Within r2SCAN+rVV10+SOC, C10H22MnN4O16P4 (space group P-1) (at 5 GPa) is found to have a magnetic moment of 0.09 Bohr magnetons per atom. Cr₃Co intermetallic (space group No. 223) was studied in DFT-r2SCAN, where its magnetic moment equals 0.69 Bohr magnetons per atom. BCo₆Ga₂ (space group No. 189) was studied in vdW-DF-cx, where its magnetic moment equals 0.65 Bohr magnetons per atom. Sr2FeAsO6 (space group I4/m) (spins alternating (001) planes) was studied in DFT-PBEsol, where its magnetic moment equals 0.00 Bohr magnetons per atom. Within DFT-PBEsol, TaNi₇ intermetallic (space group No. 12) (↑↓↑↓ spin stacking of (010) planes) is found to have a magnetic moment of 0.00 Bohr magnetons per atom. ErCoC (erbium cobalt carbide) (space group No. 131) (-0.8% uniaxial strain parallel to [100]) was studied in DFT-HSE06, where its magnetic moment equals 1.55 Bohr magnetons per atom. CoAg₂Ni₆Cu₆ intermetallic (space group No. 42) was studied in DFT-PBEsol, where its magnetic moment equals 0.29 Bohr magnetons per atom. Within DFT-r2SCAN, Fe₂Pt₂Ni₃ intermetallic (space group No. 65) is found to have a magnetic moment of 1.25 Bohr magnetons per atom.